{"compound": "appearance of O⁺ from gaseous IrO2(OH)2 under electron impact (co-products: IrO(OH)2 + 2 e⁻)", "method": "CCSD(T)//ωB97X-D3(BJ)", "remark": "not checked against measurements; a large triples correction", "thermochemical threshold energy at 0 K [eV]": 16.73}
{"compound": "reaction PbOCl2(g) + e⁻ → PbOCl⁺(g, rearranged) + Cl⁻(g) + e⁻", "method": "B2GP-PLYP-D3(BJ)//ωB97X-D3(BJ)", "remark": "not checked against measurements", "thermochemical threshold energy at 0 K [eV]": 6.48}
{"compound": "electron-induced heterolytic cleavage H2NO → NH2⁺ + O⁻ in the gas phase", "method": "CCSD(T)//ωB97X-D3(BJ)", "remark": "not checked against measurements", "thermochemical threshold energy at 0 K [eV]": 13.43}
{"compound": "gas-phase ion-pair formation e⁻ + 1-C6H12 → CH3CH2CH2CHCHCH2⁺ + H⁻ + e⁻", "system": "parent molecule: 1-hexene", "method": "B2GP-PLYP-D3(BJ)//ωB97X-D3(BJ)", "remark": "not checked against measurements", "thermochemical threshold energy at 0 K [eV]": 10.16}
{"compound": "the gas-phase dissociative ionization e⁻ + GaMe2(NCO) → GaMe(NCO)⁺ + CH3 + 2 e⁻", "method": "ωB97M-V//ωB97X-D3(BJ)", "remark": "not checked against measurements", "thermochemical threshold energy at 0 K [eV]": 10.12}
{"compound": "the gas-phase dissociative electron attachment e⁻ + BH(NH2)2 → B(NH2)2⁻ + H", "method": "ωB97M-V//ωB97X-D3(BJ)", "remark": "not checked against measurements", "thermochemical threshold energy at 0 K [eV]": 4.56}
{"compound": "gas-phase ion-pair formation e⁻ + HfCl(NMe2)2 → HfCl(NMe2)⁺ + NMe2⁻ + e⁻", "method": "PBE0-D3(BJ)//ωB97X-D3(BJ)", "remark": "not checked against measurements", "thermochemical threshold energy at 0 K [eV]": 9.91}
{"compound": "gas-phase DEA pathway of SiH(OH)3 with SiH(OH)2⁻ as the ionic fragment and OH as the neutral fragment", "method": "ωB97M-V//ωB97X-D3(BJ)", "remark": "not checked against measurements", "thermochemical threshold energy at 0 K [eV]": 4.61}
{"compound": "appearance of Br⁺ from gaseous SFBr under electron impact (co-products: SF + 2 e⁻)", "method": "PBE0-D3(BJ)//ωB97X-D3(BJ)", "remark": "not checked against measurements", "thermochemical threshold energy at 0 K [eV]": 14.10}
{"compound": "gas-phase dissociative electron attachment e⁻ + Zr(OiPr) → Zr⁻ + OiPr", "method": "ωB97M-V//ωB97X-D3(BJ)", "remark": "not checked against measurements; an atom's spin-orbit lowering may be too small", "thermochemical threshold energy at 0 K [eV]": 4.55}
{"compound": "gas-phase dissociative electron attachment e⁻ + Ge(iPr)Cl3 → Ge(iPr)Cl2⁻ + Cl", "method": "ωB97M-V//ωB97X-D3(BJ)", "remark": "not checked against measurements", "thermochemical threshold energy at 0 K [eV]": 1.12}
{"compound": "gas-phase dissociative electron attachment e⁻ + Rh(hfac)(CO) → Rh(hfac)⁻ + CO", "system": "hfac: hexafluoroacetylacetonato", "method": "B2GP-PLYP-D3(BJ)//ωB97X-D3(BJ)", "remark": "not checked against measurements", "thermochemical threshold energy at 0 K [eV]": 0.83}